Computed values

At the r2SCAN+rVV10 level, Ta$_2$CO$_7$ (P$\bar{1}$) shows a crystallographic density D$_x$ of 6.64 g/cm³, an energy relative to competing phases of 47 meV atom⁻¹ and an E$_{coh}$ of 6.99 eV/atom.